Simulation summary

With r2SCAN meta-GGA, we obtain for a Ga atom (bonded to 5 O; 3.98 Å from the defect) at an O vacancy (charge +2; the missing O was bonded to 1 In and 2 Ga; nearest metals Ga at 2.2 Å, Ga at 2.4 Å, Ga at 2.8 Å, Ga at 2.8 Å and In at 2.9 Å) in a-In-Ga-O (cation ratio In:Ga = 1:5) (remark: not checked against measurements; a learned potential made the glass; without the cell's charged background, about 0.2 eV higher per unit of positive charge; with the core hole its sign may differ) an initial-state ΔBE(Ga 1s) vs. the Ga mean in the defect-free film of 0.02 eV and an initial-state Ga 1s core-level binding energy shift relative to the same atom in the defect-free structure of 0.16 eV. With a mean-field microkinetic model on optB88-vdW//rev-vdW-DF2 (worse than guessing on published processes), we obtain for thermal ALD of tungsten films on W(110) from W(CO)₆, with O₂ as the second reactant (doses: 10 Pa for 2 s then 100 Pa for 10 s, with 5 s purges) (remark: this model missed its lab check; the growth of metal is probably false, as such processes give oxides; the model has no sink for the precursor's carbon, so any that stays limits growth; saturation is unsure, as dense layers rebuild the surface; self-limited growth) a net per-cycle W growth at 300 °C of 3.6 atoms/nm². Calculations on Ta diffusion along the Σ9 (114)[11̄0] STGB in bcc Mo with GGA-PBEsol (remark: the same calculation in r2SCAN missed its lab check) yield an excess energy of Ta on a substitutional site over the most favorable Ta configuration there of 0.00 eV, an energy of the Ta_Mo–V_Mo pair relative to the most stable Ta state there of 1.51 eV and a relative energy of the Ta interstitial or interstitialcy, referenced to the most stable Ta state there of 1.38 eV. With HSE06+D3(BJ), we obtain for interstitial H near the interface of amorphous Al2O3 on monolayer WSe2 (0.4 Å into the monolayer WSe2 from interface 2, bonded to 1 O at charge +1, bonded to 2 Al at charge -1) (remark: one site in one model; shallow levels aren't counted; its depth differs with its charge) a stable charge state with the Fermi level at the VBM of monolayer WSe₂ of 1 e and an energetically favored charge state for a Fermi energy at the bottom of the conduction band of single-layer WSe₂ of -1 e. With r2SCAN ΔSCF on HSE06 geometries, we obtain for a Si atom (bonded to 3 O at 1.63 to 1.64 Å; 1.5 Å from the defect's centre; 4.1 Å into the amorphous SiO2 from the interface) at an O vacancy (charge 0; 4.6 Å into the amorphous SiO2 from the interface) in a stack of 4H-SiC(11̄00) with an overlayer of SiO₂ (remark: atoms' shifts narrowly missed their lab check; one small model of the interface; the frozen core made Si's shifts 12% too large in test molecules; includes this model's interface dipole) a Si 2p CLS vs. the mean BE inside defect-free 4H-SiC of 1.89 eV. With r2SCAN + Landauer transport, we obtain for the (213̄4) twinning boundary in the WC-type phase of TaN (remark: this method missed its lab check on pure metals' clean boundaries; a lower structure may exist; sensitive to the cell, as the crystal has few channels) a spin-up areal resistance of 332 fΩ m² and a specific resistance, ↓ spin channel only of 192 fΩ m². With HSE06 hybrid DFT, we obtain for the V_Ga(H)_2 defect near the interface of an Al₂SiO₅ overlayer on GaN(0001) (Ga-face GaN(0001)/Al₂SiO₅, interface no. 1, 3.5 Å on the GaN side) (remark: one site in one model) a spin-only total magnetic moment of the supercell, charge state +3 of 2 μB and a Hirshfeld spin population of the most spin-polarized atom, N, charge state +3 of 0.83 μB. Calculations on the gas-phase oxidative addition Ru(dmbd)(CO)2 + PH3 → RuH(dmbd)(PH2)(CO)2 (dmbd: 2,3-dimethylbutadiene) with ωB97M-V//ωB97X-D3(BJ) (remark: this method missed its lab check on transition metals' reaction enthalpies; a species has a lower, rearranged form) yield an enthalpy of reaction at 298 K of -60.1 kJ mol⁻¹, a molar Gibbs energy change on reaction at 100 °C and a pressure of 1 bar of 0.7 kJ mol⁻¹, a molar Gibbs energy change on reaction at 200 °C and a pressure of 1 bar of 16.7 kJ mol⁻¹, a molar Gibbs energy change on reaction at 300 °C and a pressure of 1 bar of 32.6 kJ mol⁻¹ and a molar Gibbs energy change on reaction at 400 °C and a pressure of 1 bar of 48.1 kJ mol⁻¹. With PBEsol on HSE06 geometries, we obtain for a vacancy–S defect pair (V_Ga–S_N) in hexagonal GaN (charge 0, spin 1, about C1 symmetry, nucleus: Ga with 4 N at 1.92 to 1.95 Å, 1.93 Å from the atom with the most spin) a ⁶⁹Ga quadrupole coupling constant of 11.3 MHz and a Voronoi spin population of the atom of -0.002 electrons. With r2SCAN+rVV10, we obtain for the band of the C-O stretch of CO bonded to Ru (mixed with the C-O stretch of CO bonded to W; one mode per cell) at the reacting site after the step W(CO)6 → W(CO)5* + CO* on pristine Ru(0001) slab (cell covering 1.0 square nanometres) (remark: not checked against measurements; the product may have lower forms) an IR band intensity per simulation cell (electric field along the surface normal) of 11 km/mol. Calculations on SiH2I2 adsorbed on Si(100)-(2×1), with one NH2 and one H on each dimer, and every NH2 on the same side of the row (coverage 0.85 per nm², reacted: split into SiH2I (on N) and I (unbound), 1 I-Si bond opened) with RPBE-D3//r2SCAN+rVV10 (remark: not checked against measurements; other products may be lower) yield an energy of reactive adsorption from the gas phase, negative for exothermic adsorption of -0.58 eV. With rev-vdW-DF2, we obtain for the band of the W-O stretch of O bonded to Ga and W (mixed with the Ga-O stretch of O bonded to Ga and W; one mode per cell) at the reacting site before the step O-H* + O-WF5* → (O)2WF4* + HF (earlier: WF6 binds at O-H and loses F as HF) on amorphous InGaZnO₄ surface with 6.9 OH groups per nm² (cell covering 1.2 square nanometres) (remark: such values missed their lab check in r2SCAN+rVV10; one small patch, and a learned potential made the glass) a harmonic vibrational frequency of 837 cm-1. With HSE06 on r2SCAN geometries, we obtain for an O atom (bonded to 3 In and 1 Zn; 3.41 Å from the defect) at an O vacancy holding two H (charge +2; as one H on metal and a hydroxyl; the missing O was bonded to 4 In; nearest metals In at 1.9 Å, In at 2.0 Å, In at 2.4 Å, In at 2.6 Å and In at 3.3 Å) in a-In-Zn-O (cation ratio In:Zn = 2:1) (remark: such values missed their lab check; a learned potential made the glass; includes a lasting rearrangement of the glass) a ¹⁷O quadrupole coupling C_Q (eQV_zz/h) of 1.37 MHz. With ωB97M-V//ωB97X-D3(BJ), we obtain for gaseous Co(acac)(C2H4) (name: (acetylacetonato)(ethylene)cobalt) a spin multiplicity of the ground state of 3. Calculations on the reaction O-Si(OEt)3* + H2 → O-SiH(OEt)2* + EtOH (co-reactant's ligand exchange; following O-H* + Si(OEt)4 → O-Si(OEt)3* + EtOH; the grafted Si is bonded to one O of the surface) on α-cristobalite SiO2(101) with 4.9 single silanols per nm² (1.63 nm² cell) with RPBE//r2SCAN+rVV10 (remark: not checked against measurements) yield a pre-reaction adsorption energy (negative = energetically favorable) of 0.03 eV, a reaction energy from separated reactants to separated products of 0.76 eV, a reaction energy ΔE from non-interacting reactants to adsorbed products, desorption not included of 0.77 eV and a desorption energy of the gaseous byproduct of -0.02 eV. Calculations on inward diffusion of F at the Al-terminated Al3Ti(110) surface (1.4 F atoms/nm², from its most stable site up to 2.15 Å deep to that 2.15 to 5 Å deep) with BEEF-vdW on rescaled rev-vdW-DF2 geometries (remark: not checked against measurements) yield an Ea (overall, without ZPE) of 0.33 eV. Calculations on [Sn(C₂H₈N₂)(C₂H₉N₂)(OH)]²⁺(aq) (distorted seesaw, singlet, ligand bound by 3 amine N, protonated at amine N; ligand, in any protonation state: ethylenediamine) with ωB97M-V/SMD//B3LYP-D4 with no outer waters yield an IAO charge on Sn of 0.99 e, an IAO charge on the C₂H₈N₂ ligand of 0.48 e, an IAO charge on the C₂H₉N₂ ligand of 1.07 e, a net IAO charge on coordinated hydroxide of -0.54 e and an IAO charge on the most positive H of 0.385 e. Calculations on a Ta–Si defect pair (Ta_Hf–Si_Hf) in o-HfO₂ [Pca2₁] (charge -2, spin 1/2, about C1 symmetry, nucleus: O with 2 Hf at 2.01 to 2.21 Å and 1 Ta at 2.09 Å, 2.09 Å from the atom with the most spin) with r2SCAN on HSE06 geometries (remark: the electron may be partly the host's own; the sign means little, as η is near 1) yield a ¹⁷O CQ of 1.61 MHz. Calculations on the wet-etch step in which aqueous F⁻ breaks the Ta-O bond of the Ta₂O₅ cluster model TaO(OH)₂-OTaO(OH)₂ (no added explicit water, 1 mol L⁻¹ etchant, pathway initiated by coordination of the incoming group at the metal) with r2SCAN-D4/SMD//B3LYP-D4 (remark: this method missed its lab check; the metal has fewer neighbors than in many solids, so may react far more easily than its film; the metal may hold too few waters; with so few waters the barrier may be far off; ωB97M-V's barriers on metals are below measured ones; forms with a further bridge, which can be much lower, were left out) yield an overall free-energy barrier ΔG‡ (25 °C, largest climb from the reactants or any earlier minimum) of 74.5 kJ mol⁻¹ and a log10 of the pseudo-first-order Eyring rate constant per bond in s⁻¹ at 25 °C and 1 mol/L etchant of -0.3. With RPBE on r2SCAN geometries, we obtain for a substitutional Ag impurity at the N site in hexagonal NbN [P6̄m2] (chemical-potential range limited by precipitation of the pure elements or by vacancies forming spontaneously, without other compounds as competing phases) (remark: not checked against measurements) a defect formation energy of dissolved Ag, Nb-rich chemical potentials, bulk Ag reference of 8.74 eV and a defect formation energy of dissolved Ag, N-rich chemical potentials, bulk Ag reference of 10.65 eV. With r2SCAN+rVV10, we obtain for the etch step (*N)SiF3 + HCl(g) → *NH + SiClF3(g) (HCl breaking the last Si-N back bond; once the site has reacted with 2 HF) on β-Si₃N₄(0001) with surface densities of 6.0 NH₂/nm² and 6.0 NH/nm² (simulation cell with a 1.50 nm² cross-section parallel to the surface) a length of the newly formed N-H bond in the product of 1.01 Å. Calculations on an added nitrogen atom in amorphous Ru₇₂B₂₈ (average over structural realizations) with r2SCAN on a learned potential's geometries (remark: a learned potential made the glass; too high, as those sites weren't relaxed in DFT) yield a median site-energy offset above the most stable site, excluding it of 1.64 eV. With r2SCAN+rVV10, we obtain for wurtzite GaN co-doped with Mg (16.7% of cation sites) and Si (16.7% of cation sites) ((0001) layer, 0% biaxial strain, one quasi-random Ga₃₂Mg₈Si₈N₄₈ structure, lowest polarization-inversion path found with no constraint on the path, 48 formula units) a volume per cation site at the transition state of 22.65 Å³, a c/a at the transition state of 1.650 and a computed Eg (at the transition state) of 2.3 eV. With r2SCAN meta-GGA, we obtain for an O atom (bonded to 4 In; 2.80 Å from the defect) at an O vacancy (charge +2; the missing O was bonded to 3 In; nearest metals In at 2.0 Å, In at 2.1 Å, In at 2.2 Å, In at 3.4 Å and In at 3.6 Å) in non-crystalline In₂O₃ (remark: not checked against measurements; a learned potential made the glass; without the cell's charged background, about 0.2 eV higher per unit of positive charge; with the core hole its sign may differ) an initial-state ΔBE(O 1s) vs. the O mean in the defect-free film of 0.33 eV and an initial-state O 1s core-level binding energy shift relative to the same atom in the defect-free structure of 0.09 eV. Calculations on diffusion of the interstitial Cu along the Σ13 (320)[001] symmetric tilt grain boundary in rock-salt TiN with GGA-PBEsol (remark: not checked against measurements) yield an Em along [001] of 2.43 eV. With transition-state theory on RPBE//r2SCAN+rVV10, we obtain for the etch step CF3I(g) → CF3 (on 1 O) + I (on 1 Ge) (CF3I breaking its C-I bond) on clean rutile-type GeO₂(110) (computational cell spanning 1.07 nm² in the surface plane) (remark: not checked against measurements; sensitive to the slab's thickness) a log₁₀ of the barrier-crossing rate (s⁻¹ per free site) from the gas phase at 25 °C and 1 Torr of -34.9, a log₁₀ of the barrier-crossing rate (s⁻¹ per free site) from the gas phase at 250 °C and 1 Torr of -19.4 and a log₁₀ of the barrier-crossing rate (s⁻¹ per free site) from the gas phase at 600 °C and 1 Torr of -10.9. Calculations on a Zn atom (bonded to 5 O; 2.61 Å from the defect) at an O vacancy holding two H (charge +2; as one H on metal and a hydroxyl; the missing O was bonded to 3 In and 1 Zn; nearest metals In at 2.0 Å, Zn at 2.3 Å, In at 2.4 Å, In at 2.8 Å and Zn at 2.8 Å) in amorphous In-Ga-Zn oxide (In:Ga:Zn = 2:1:3) with HSE06 on r2SCAN geometries (remark: such values missed their lab check; a learned potential made the glass) yield a ⁶⁷Zn NQCC (C_Q) of 13.8 MHz. With rev-vdW-DF2, we obtain for atomic phosphorus overlayer on the rhodium (100) surface (1.16 nm² of surface per periodic cell) an adsorbate formation energy averaged over the layer, 10.3 nm⁻², with chemical potentials set by PH₃(g) and H₂(g) of -2.06 eV and an adsorbate formation energy averaged over the layer, 13.8 nm⁻², with chemical potentials set by PH₃(g) and H₂(g) of -1.53 eV. Calculations on hexagonal HfB₂ [P6/mmm] (AlB₂ prototype, [21̄1̄0] tensile loading, all other stresses zero) with r2SCAN meta-GGA (remark: past the first instability in r2SCAN) yield a minimum acoustic wave modulus ρv_min² (12.5% strain in tension) of -141.3 GPa and a minimum acoustic wave modulus ρv_min² (20% strain in tension) of -11550.4 GPa. With TASK on r2SCAN geometries, we obtain for ZnSe (F-43m) at 6.25% As occupancy of the Se site (1.4×10²¹ As atoms per cm³) (periodic dopants in the neutral charge state, lattice vectors of the r2SCAN-relaxed undoped host, spin-orbit effects omitted) (remark: the same calculation in HSE06 missed its lab check) a computed band-gap change ΔEg for jellium hole doping of the pure host to the same carrier concentration of 0.046 eV, an upward shift of the absorption onset energy (pristine host, same hole density, uniform neutralising background) of 0.470 eV, an optical effective mass of the undoped host with the same number of holes in a jellium background of 0.723 m_e and an unscreened plasma frequency ħω_p (undoped host, same hole density, compensating jellium) of 1.62 eV. Calculations on an interstitial Ru atom in cubic Sc₂O₃ with HSE06 hybrid DFT (remark: a lower state may be missing; this method missed its lab check on levels) yield a zero-phonon line for hole capture in charge state +1 of 4.05 eV, a Franck–Condon relaxation energy on hole trapping by the +1 charge state of 1.42 eV, an avg. phonon energy (h⁺ capture at q = +1) of 66 meV, a lower limit of the Huang-Rhys parameter for hole capture at q = +1 of 21.6, a classical barrier for nonradiative hole capture in charge state +1 of 1.22 eV and a peak emission energy Eem for hole capture at charge +1 (if radiative) of 2.63 eV. Calculations on a C atom (bonded to 3 H and N; one of 8 alike) of intact adsorbed Hf(NMe2)4 on pristine MgO(100) (adsorbed at a surface density of 0.71 × 10¹⁴ per cm²) with PBEsol ΔSCF on r2SCAN+rVV10 geometries (remark: not checked against measurements) yield a C 1s core-level shift (CLS) vs. C bonded to 3 H and N in gas-phase TDMAH, averaged over 8 such atoms of -0.92 eV.